DFT results

We ran DFT-HSE06 on Pt incorporated on the Si sublattice (Pt_Si) in β-Si3N4 (spin magnetic moments of 0 and 1 μB in charge states -2 and -3, respectively) (remark: the spin is unsure; such energies were too low in their lab check) and found that its vertical optical emission energy, conduction band to defect, charge -2 before capture is 0.89 eV, its vertical optical ionization energy, electron to the conduction band, initial charge state -3 is 3.22 eV, its vertical PL energy, valence band hole captured by the defect at q = -3 is 2.55 eV and its vertical hole photoionization energy of the defect in charge state -2 is 4.87 eV.